DFT results

bare α-Al2O3 (0001) substrate, surface Al atom (bonded to 3 O, and to F of the adsorbate; 0.6 Å above the adsorbate-free surface's top heavy atom) beside intact adsorbed MoF6, surface coverage 0.73 nm⁻² | HSE06 ΔSCF on r2SCAN+rVV10 geometries (remark: its lab check passed, but had no case like this; partly dissociated, with a bond stretched by over 18%; its calibration, in a metal, may not carry over; at best metastable, as a reacted form is lower; a bond of the surface opens) | Al 2p3/2 XPS binding energy referred to the vacuum level of the surface before adsorption and calibrated to a single measured peak 79.50 eV